compound, symmetry, system, theory, remark, result, observed
SrMgF4, Pmn21, -, GGA-PBE, -, effective mass of electrons 0.52 mₑ, -
Y3NiAlS7, "P6_3, hexagonal", -, LDA+U, not the ground state; doubtful, largest atomic spin magnetic moment 1.390 μ_B, -
Ag3Cu3Sn2, "Pmm2, orthorhombic", 2.5 GPa, AM05, -, mean density of states in a window of roughly ±0.2 eV centred on EF 0.267 states/eV per atom, -
tellurium, "C2/m, monoclinic", 1 GPa, GGA-PBEsol, doubtful, longest Te–neighbour distance in the first coordination sphere 3.189 Å, -
zinc-blende GaAs, F-43m, -, GGA-PBEsol, -, Hill-averaged Poisson ratio 0.242; Vickers hardness HV from an empirical formula 6.518 GPa; isotropic aggregate VP 4.896 km s⁻¹; aggregate shear-wave velocity VS 2.857 km s⁻¹; Debye temperature (elastic) 333.2 K, "Poisson's ratio = 0.24, microindentation hardness = 721 kgf/mm² (zinc blende, 20 g load, PMT-3 microhardness tester), longitudinal speed of sound = 5.09 km/s (298 K), transverse speed of sound = 3.35 km/s (single crystal, 300 K, piezoelectrically active shear mode), Debye temperature = 360 K (effective value at 300 K)"
HfTi6C7, "R-3m, rhombohedral", -3% equibiaxial strain in (0001), GFN1-xTB (tight binding), -, energy difference ΔE with respect to the unstrained lattice 29.47 meV per atom; average in-plane stress (σxx + σyy)/2 (tensile > 0) -16.53 GPa, -
yttrium orthoaluminate, "R32, rhombohedral", -2% equibiaxial strain in (0001), HSE06@PBE, -, computed lowest direct band-gap energy E_dir 6.606 eV, -
Ge2SbGaTe5, P3m1, -3% biaxial strain in the (0001) plane, DFT-LDA, -, mean density of states in a window of roughly ±0.2 eV centred on EF 0.360 states/eV per atom, -
In2GaAlSe6, P-6m2, -, MACE-MPA-0 (machine-learned potential), -, B0 58 GPa, -
MgZn2O3, "P-3m1, trigonal", 3 GPa, PBE+D4, -, ε(0) 19.0, -
PtSiCSn, P3m1, at 6 GPa, r2SCAN+SOC, -, computed electronic band gap 0.00 eV, -
IrMnSb, "F-43m, cubic", in the unit cell of NiMnSb, GGA-PBEsol, -, B0 268 GPa, -
InAl4Sb5, Cm, -, PET-OMat-S (machine-learned potential), -, ΔHf -0.13 eV per atom, -
monoclinic indium monoselenide, -, -, GW (G0W0@PBE), -, computed electronic band gap 1.05 eV, InSe (phase not stated): band gap = 1.2 eV
BaSnO2, P4mm, -, DFT-LDA, -, isotropic shear modulus μ (Hill approximation) 35.16 GPa; Hill-averaged Young's modulus 90.86 GPa; C11 129.6 GPa; C12 94.94 GPa; C13 58.19 GPa, -
PdZnAl4, "I422, tetragonal", +1.2% equibiaxial strain in (100), AM05, -, mean density of states in a window of roughly ±0.2 eV centred on EF 0.365 states/eV per atom, -
YGaAl2N4, "P-42m, tetragonal", -, PET-OMAD-S+D3(BJ) (machine-learned potential), -, ΔHf -1.19 eV per atom, -
ZrNbCSi, "R3m, rhombohedral", -, r2SCAN meta-GGA, -, density ρ 6.162 g/cm3; average nearest-neighbor distance 2.360 Å; a 3.280 Å, -
TiGe2O6, "C2, monoclinic", in the unit cell of TiSi2O6, GGA-PBEsol, without LO-TO splitting, ω_max(Γ) 938 cm^-1, -
InGaO3, "R3c, rhombohedral", -0.8% equibiaxial strain in (0001), GGA-PBE, -, computed lowest direct band-gap energy E_dir 1.914 eV, "unstrained InGaO3 (β-Ga2O3 type, C2/m): band gap = 3.3 eV (approximate)"
ditantalum silicide, "I4/mcm, tetragonal", -, revPBE, -, mean density of states in a window of roughly ±0.2 eV centred on EF 0.543 states/eV per atom, -
CoGa2O4, Fd-3m, +1% uniaxial strain along [110], SevenNet-0+D3(BJ) (machine-learned potential), -, mean atomic volume 10.7 A^3/atom, -
R8 silicon, -, "+2% equibiaxial strain in (0001), other strain components zero", spline MEAM (force field), "doubtful: the cells may differ in a second way, such as a distortion that only some of them made, so their differences needn't come from the stated change", energy difference ΔE with respect to the unstrained lattice 88.00 meV per atom; average in-plane stress (σxx + σyy)/2 (tensile > 0) 1.317 GPa, -
CuAsF4, "Cmmm, orthorhombic", 3 GPa, GGA-PBEsol, -, computed electronic band gap 0.00 eV, -